First-principles data

C8H8BrNOTe (C2/c); r²SCAN+rVV10; volume: 12 Å³/atom
Ba5 In1 Zn5 (P-6m2); DFT-r2SCAN; ħω_p (intraband, unscreened): 2.46 eV; smallest principal Drude plasma energy ħω_p: 1.45 eV; lowest plasmon frequency: 9.02 eV; quasi-static Q_LSPR (−ε1/ε2) at 633 nm: 0.43; solar absorptance of an opaque sample: 43 %; visible light transmittance of a 10 nm film: 41 %
As1 C1 Nb1 Ta1 (P63mc); DFT-r2SCAN; Bader partial charge averaged over Ta sites: 1.64 e; Bader partial charge averaged over Nb sites: 1.47 e; Bader partial charge averaged over C sites: -1.94 e; Bader partial charge averaged over As sites: -1.17 e
Pd4 Ti5 V1 (P4/mmm); DFT-r2SCAN; perceptual lightness L*: 77; a* coordinate in CIELAB color space: 3; b*: 6; chroma (C*ab): 6